HfVO3 (R3c) was studied in HSE, where its net spin moment equals 0.0 μB per atom.

Within r²SCAN+U, Ba3HgCo2O6 (No. 5) is found to have a net spin moment of 0.0 μB per atom.

Within r²SCAN+U, Na2MgMnF6 (No. 14) (remark: the magnetic order is undecided) is found to have a net spin moment of 0.5 μB per atom.

Within r²SCAN, ScTiH6 (R-3m) is found to have a net spin moment of 0.1 μB per atom.

CdZrSnS4 (Imma) was studied in r²SCAN+rVV10, where its net spin moment equals 0.0 μB per atom.

Within HSE, Sm3CuGeS7 (No. 173) (remark: 4f moments left out) is found to have a net spin moment of 0.0 μB per atom.

Na3LiPd2C8 (Pm) was studied in HSE, where its net spin moment equals 0.0 μB per atom.

Within r²SCAN, PrFeN2 (No. 63) (remark: 4f moments left out) is found to have a net spin moment of 0.0 μB per atom.

ScGeTe3 (R-3) was studied in r²SCAN, where its net spin moment equals 0.0 μB per atom.

rocksalt tin selenide (No. 225) was studied in r²SCAN+rVV10, where its net spin moment equals 0.0 μB per atom.

SnSb (R-3m) was studied in r²SCAN, where its net spin moment equals 0.0 μB per atom.

Within r²SCAN, ReAlGe (No. 129) is found to have a net spin moment of 0.0 μB per atom.